Computed values

Crystal, Symmetry, System, Theory, Result
Cd2HgS2Se, #156, -, PBE+D3(BJ), theoretical Eg (direct) 0.184 eV
1T-HfSe2, -, +3% shear strain between [11-20] and [0001], optB88-vdW, minimum optical phonon frequency ω_min at the Γ point (imaginary modes negative) 87.83 cm⁻¹